{"formula": "ordered Rb0.5K0.5Se0.5S0.5", "sg": "P3m1", "xc": "HLE17", "CBM effective mass [m_0]": 0.53}
{"formula": "sodium indium bismuth iodide (NaIn2BiI6)", "sg": "R3", "xc": "optB86b-vdW", "calculated band gap [eV]": 1.97}